Calculated properties

crystal; symmetry; system; theory; mean atomic volume [Å³ per atom]
Fe6PtNi5; P4/mmm; -1.6% uniaxial strain along [110]; PET-OMat-S (machine-learned potential); 11.5